Q: What does PBEsol give for pyrite-type platinum dibismuthide?
A: The length of lattice vector a is 6.715 angstrom, the density is 13.45 g/cc, the ⟨dNN⟩ is 2.774 angstrom and the closest atom–atom distance is 2.774 angstrom.
Measurements on PtBi2 (Pa-3) find a = 6.68 Å (pyrite type) and a density of 13.526 g/cm³ (pyrite, 298 K).

Task: estimate the PBEsol result for ordered Ge₀.₅Si₀.₅O₂ (No. 4).
Answer: length of lattice vector a 4.991 angstrom, b lattice parameter 5.028 angstrom and lattice parameter c 7.028 angstrom